Simulation summary

1. α-cristobalite SiO2(101) surface with 4.9 single silanol groups per nm², C atom (in C6H6N; bonded to H and 2 C; one of 5 alike) of the adsorbed product of the step OH* + aniline → NHPh* + H2O, coverage 0.61 per nm²: PBEsol ΔSCF on r2SCAN+rVV10 geometries (remark: not checked against measurements; the product may have lower forms) core-level C 1s binding-energy shift (relative to C bonded to H and 2 C in gaseous aniline, 1.39 and 1.40 Å from its heavy neighbours) 0.00 eV